Simulation summary

Within transition-state theory on r2SCAN+rVV10 (no better than guessing on published processes), the initial uptake of MoCl5 after the inhibitor trimethoxy(propyl)silane (100 Pa; a full layer wherever it stays) on clean Pt(111) compared with amorphous SiO₂ with an OH density of 4.1 nm⁻² (precursor gas at 10 Pa) (remark: this method missed its lab check on sticking probabilities; first steps on ideal surfaces, not a film's selectivity; one patch of a glass that a learned potential made; the slab has a lower form; this approach missed its lab check on selectivity; uptake on Pt(111) is rough; uptake on SiO2 may be too low) is found to have a log10 of the uptake rate ratio of Pt(111) to SiO₂ at 250 °C of 1.0 and a log10 of the uptake rate ratio of Pt(111) to SiO₂ at 550 °C of 2.2.